Simulation summary

| Formula | Space group | Case | Method | Average DOS within approximately ±0.4 eV of the Fermi level [states/eV per atom] |
|---|---|---|---|---|
| monoclinic NbW2Mo | P2/m | substitutional Hf impurity at the Nb site, +1% biaxial strain in the (001) plane (indexed on the ordered cell), 25% Hf doping | WC | 0.484 |